Calculated properties

With GFN1-xTB (tight binding), we obtain for hexagonal NbW$_{2}$MoSe$_{8}$ (P-6m2, no. 187) ((0001) plane strained biaxially by -3%) a volume of 17.8 Å³/atom.
With PBE+D3(BJ), we obtain for monoclinic SnSTe (P2$_{1}$/m, no. 11) ((010) plane strained biaxially by +3%) a volume of 27.6 Å³/atom.